crystal, space group, theory, remark, result
BaSrHfTiO6, "Pmmm, no. 47", r²SCAN, -, volumetric mass density 6.838 g/cm^3; mean nearest-neighbor separation 2.163 Å; lattice parameter a 4.070 Å; b lattice parameter 5.713 Å; c-axis lattice parameter 5.717 Å; mean bond length at the Ti site for 6-fold coordination 1.987 Å
RbNaTa4O12, "F-43m, no. 216", PBEsol, -, volumetric mass density 5.931 g/cm^3; mean nearest-neighbor separation 2.112 Å; lattice parameter a 10.47 Å; mean bond length at the Rb site for 6-fold coordination 3.256 Å; mean bond length at the Na site for 6-fold coordination 3.243 Å
Ge4BiSb3Te10, "Pm, no. 6", r²SCAN, "doubtful: the k-mesh, or the interpolation on it, may be too coarse", volumetric mass density 6.076 g/cm^3; mean nearest-neighbor separation 2.832 Å; lattice parameter a 9.703 Å; b lattice parameter 5.997 Å; c-axis lattice parameter 10.06 Å; angle β between the conventional lattice vectors a and c 92.42 deg
Li3LaAg4, "Im-3m, no. 229", PBEsol, -, volumetric mass density 6.239 g/cm^3; mean nearest-neighbor separation 2.945 Å; lattice parameter a 6.802 Å; mean bond length at the Li site for 8-fold coordination 2.945 Å; mean bond length at the La site for 8-fold coordination 2.945 Å
TiSnSi2O8, "P3, no. 143", PBEsol, -, volumetric mass density 2.508 g/cm^3; mean nearest-neighbor separation 1.708 Å; lattice parameter a 5.332 Å; c-axis lattice parameter 9.433 Å; mean bond length at the Ti site for 4-fold coordination 1.806 Å; mean bond length at the Sn site for 4-fold coordination 1.927 Å
BaSrRuSnO6, "I-4, no. 82", PBE, -, volumetric mass density 6.563 g/cm^3; mean nearest-neighbor separation 2.161 Å; lattice parameter a 5.758 Å; c-axis lattice parameter 8.254 Å; mean bond length at the Sr site for 8-fold coordination 2.735 Å; mean bond length at the Ba site for 8-fold coordination 2.808 Å
Mg2Y4GeSb3, "Amm2, no. 38", PBEsol, -, volumetric mass density 5.629 g/cm^3; mean nearest-neighbor separation 2.935 Å; lattice parameter a 4.130 Å; b lattice parameter 11.20 Å; c-axis lattice parameter 10.75 Å; mean Ge NN distance 2.863 Å
Cd3ZnO4, "Pmmm, no. 47", r²SCAN, -, volumetric mass density 7.908 g/cm^3; mean nearest-neighbor separation 2.252 Å; lattice parameter a 3.233 Å; b lattice parameter 4.635 Å; c-axis lattice parameter 6.540 Å; mean bond length at the Cd site for 6-fold coordination 2.331 Å
YAl3N4, C2/m, PBEsol, -, volumetric mass density 4.703 g/cm^3; mean nearest-neighbor separation 2.036 Å; mean bond length at the Al site for 6-fold coordination 2.113 Å
In4Sb4SeSTe10, P1, PBE+D3(BJ), -, volumetric mass density 6.442 g/cm^3; mean nearest-neighbor separation 2.858 Å; lattice parameter a 8.469 Å; b lattice parameter 8.526 Å; c-axis lattice parameter 9.945 Å; mean bond length at the Se site for 3-fold coordination 2.829 Å
Li2SO, P63mc, PBE, -, volumetric mass density 2.031 g/cm^3; mean nearest-neighbor separation 2.032 Å; lattice parameter a 3.668 Å; c-axis lattice parameter 8.690 Å; mean O NN distance 1.760 Å; mean S NN distance 1.760 Å
Eu3LuHg2Cd2, P-4m2, PBE, -, volumetric mass density 9.220 g/cm^3; mean nearest-neighbor separation 3.292 Å; lattice parameter a 5.433 Å; c-axis lattice parameter 7.668 Å; mean bond length at the Eu site for 8-fold coordination 3.347 Å; mean bond length at the Lu site for 8-fold coordination 3.263 Å
CdZnAl2Ga2O8, "Imm2, no. 44", PBEsol, -, volumetric mass density 5.650 g/cm^3; mean nearest-neighbor separation 1.951 Å; lattice parameter a 5.857 Å; b lattice parameter 5.973 Å; c-axis lattice parameter 8.388 Å; mean bond length at the Ga site for 6-fold coordination 2.002 Å
Sn2CuAu, "P-3m1, no. 164", PBE, -, volumetric mass density 9.618 g/cm^3; mean nearest-neighbor separation 2.718 Å; mean bond length at the Cu site for 8-fold coordination 2.746 Å; mean bond length at the Au site for 8-fold coordination 2.828 Å
Y2In2AlGa3O12, R3, PBEsol, -, volumetric mass density 6.099 g/cm^3; mean nearest-neighbor separation 2.018 Å; lattice parameter a 5.331 Å; c-axis lattice parameter 27.73 Å; mean bond length at the Ga site for 6-fold coordination 2.036 Å; mean bond length at the Al site for 6-fold coordination 1.961 Å
Co2CuAg, "Pmm2, no. 25", LDA, -, volumetric mass density 10.07 g/cm^3; mean nearest-neighbor separation 2.468 Å; mean bond length at the Ag site for 12-fold coordination 2.578 Å; mean bond length at the Cu site for 12-fold coordination 2.552 Å